{"formula": "attack by H2O2, with retention of its O–O bond, that ruptures the Ge–O bond of a GeF3-OGe(OH)3 cluster representing GeO2 in aqueous medium", "case": "associative attack at 1 molar etchant, with 3 more water molecules included explicitly", "xc": "LC-ωPBE-D3(BJ)/SMD//B3LYP-D4", "remark": "this method missed its lab check", "ΔG of the fifth intermediate (adduct) vs. separated reactants at 25 °C [kJ/mol]": 2.7, "Gibbs free energy of TS6 (Ge-O bond cleavage) relative to the separated reactants at 25 °C [kJ/mol]": 10.8, "G_rel of the product complex (25 °C, reference: infinitely separated reactants) [kJ/mol]": -12.1}
{"formula": "V_S–Cl_S vacancy–substitution complex, coplanar, in isolated monolayer 2H-WS2", "xc": "HSE06", "remark": "such sites, shapes and spins missed their lab check", "total spin magnetisation (q = +1) [Bohr magnetons]": 0.0, "nearest-neighbour Cl–W distance in charge state +1 [Å]": 2.44, "Bader partial charge on the Cl atom, cell charge +1 [e]": -0.54, "total spin magnetisation (q = 0) [Bohr magnetons]": 1, "nearest-neighbour Cl–W distance in charge state 0 [Å]": 2.48, "Bader partial charge on the Cl atom, cell charge 0 [e]": -0.56}
{"formula": "MoO2Br2(ads) → MoO2Br(ads) + Br(ads) on the Mo(110) surface", "xc": "harmonic transition-state theory on r2SCAN+rVV10//rev-vdW-DF2", "remark": "the same calculation in rev-vdW-DF2 missed its lab check on barriers; it probably has a faster way to split", "lg(k_fwd/s⁻¹) at 200 °C": 9.3, "lg(k_fwd/s⁻¹) at 300 °C": 9.8, "lg(k_fwd/s⁻¹) at 400 °C": 10.2, "log10 of the reverse reaction rate per site in s⁻¹ at unit coverages and 300 °C": 7.6, "log10 of the reaction probability per incident gas molecule at 300 °C": 0.0}
{"formula": "decomposition of adsorbed CHCHCHC to adsorbed CHCHC and adsorbed CH on the Pt(111) surface", "xc": "rev-vdW-DF2", "remark": "this method missed its lab check", "Ea from the adsorbed reactant [eV]": 1.16}
{"formula": "hydroxylated monoclinic HfO2 (-111) facet with 2.3 terminal OH and 2.3 μ-OH groups per nm²", "case": "Hf atom (in C7H11HfN; bonded to N and 5 C, and to 4 O of the surface) of the adsorbed product of the step O-H* + O-Hf(C5H5)(NMe2)2* → (O)2Hf(C5H5)(NMe2)* + HNMe2 (earlier: HfCp(NMe2)3 binds at O-H and loses NMe2 as HNMe2), at a coverage of 0.76/nm²", "xc": "r2SCAN ΔSCF on r2SCAN+rVV10 geometries", "remark": "its lab check passed, but had no case like this; the product may have lower forms; less sure for a transition metal in a compound", "Hf 4f7/2 chemical shift referenced to the substrate's own Hf 4f7/2 line [eV]": -0.49, "ΔBE_initial(Hf 4f7/2) vs. substrate peak [eV]": -0.45, "ΔBE_final(Hf 4f7/2) vs. substrate peak [eV]": -0.04}
{"formula": "InGaZnO4 in the amorphous phase", "case": "O atom (bonded to 2 In, 1 Ga and 1 Zn; 3.63 Å from the defect) at interstitial H (charge +1; as a hydroxyl; nearest metals Zn at 2.5 Å, Ga at 2.5 Å, In at 2.6 Å, In at 3.4 Å and In at 3.4 Å)", "xc": "HSE06 on r2SCAN geometries", "remark": "such values missed their lab check; a learned potential made the glass", "C_Q(¹⁷O) [MHz]": 3.00}
{"formula": "aluminum nitride", "sg": "P63mc, #186", "case": "ordered Zn-for-Al substitution (1 per 8 Al sites), wurtzite-type, uncharged Al7ZnN8 cell in space group P3m1, [0001] tensile loading with all other stresses relaxed to zero", "xc": "r2SCAN", "dilatation at 1% applied strain in tension [%]": 0.5, "dilatation at 2.5% applied strain in tension [%]": 1.4, "dilatation at 5% applied strain in tension [%]": 3.1, "dilatation at 7.5% applied strain in tension [%]": 5.0, "dilatation at 10% applied strain in tension [%]": 6.9, "dilatation at 12.5% applied strain in tension [%]": 9.1}
{"formula": "BN(C(CH3)(NCH3))(CH3) adsorbed on Ru(10-11)", "xc": "optB88-vdW//rev-vdW-DF2", "remark": "the same calculation in rev-vdW-DF2 missed its lab check", "formation energy (gas-phase reference states: BH3, NH3, CH4, H2) [eV]": -0.09}
{"formula": "N on O's site in amorphous In-Zn oxide (In:Zn = 2:1)", "case": "at an O site originally bonded to Zn at 1.90 Å, In at 2.05 Å, In at 2.08 Å, Fermi level at the conduction band minimum, against ½N2 and ½O2", "xc": "HSE06", "remark": "a learned potential made the glass; not checked against measurements, and a related check on crystals missed; one site in one model; includes a lasting rearrangement of the glass", "energy of formation for charge state -1 [eV]": 3.87}
{"formula": "monoclinic zirconia", "sg": "P21/c, #14", "case": "substitutional Cr on the Zr site (CrZr), ground-state structure at each charge state q", "xc": "DD-r2SCAN", "remark": "not checked against measurements", "relaxation volume ΔV_rel of the -2 charge state, Fermi energy at the valence band edge [Å³]": 3.9, "relaxation volume for q = -2, EF at the CBM [Å³]": 3.3}
{"formula": "rhombohedral (R3m) InGaZnO4 in which 4% of the In is replaced by Si ([Si] = 4.9×10²⁰ cm⁻³)", "case": "layered Ga/Zn ordering, periodically repeated neutral impurities, r2SCAN lattice of the pure host crystal, spin-orbit coupling not included", "xc": "TASK on r2SCAN geometries", "remark": "not checked against measurements", "ΔEV on doping (host-core aligned) [eV]": -0.005, "VBM spectral weight [%]": 99, "silicon character of the valence band edge [%]": 0.0, "doping-induced conduction band edge shift (aligned at the host cores) [eV]": -0.068, "band-unfolding weight of the CBM state [%]": 99, "Si character at the bottom of the conduction band [%]": 0.5}
{"formula": "partially F-substituted Si(110):H (one H per top Si atom, 2.4 H nm⁻² exchanged for F)", "case": "cell area 1.25 nm²", "xc": "r2SCAN+rVV10", "remark": "from a provisional projection", "mean ICOHP of the intact Si–Si back bonds before modification, for surface Si bonded to 1 F of the added atoms [eV]": -5.56, "mean ICOHP of remaining silicon–silicon back bonds after the modification at surface Si attached to 1 added F [eV]": -5.70}